According to r²SCAN, a (110) slab of La20Ag3CuS32 (space group I-4) (remark: perhaps lowered by a distortion) has a surface energy per unit area of 0.63 J/m^2.
At the QSGW level, Ca2Ni3O8 (space group C2/m) shows a calculated energy gap of 2.84 eV.